Calculated properties

fluorine-passivated Si(100)-2×1 surface with one fluorine atom on each dimer atom, etch step (*Si)2SiF2 + HCl(g) → (*Si)SiClF2 + *SiH (HCl breaking the Si-Si back bond; once the site has reacted with 1 F2), 1.18 nm² cell
functional: r2SCAN+rVV10
length of the newly formed Si–Cl bond in the product: 2.00 Å
length of the newly formed Si–H bond in the product: 1.49 Å

hydroxylated α-cristobalite SiO2(101) surface with a single-silanol density of 4.9 OH/nm², etch step (*O)2SiF2 + HCl(g) → (*O)SiClF2 + *OH (HCl breaking the Si-O back bond; once the site has reacted with 1 HF), 1.63 nm² cell
functional: r2SCAN+rVV10
length of the newly formed Si-Cl bond in the product: 2.01 Å
length of the newly formed O-H bond in the product: 0.96 Å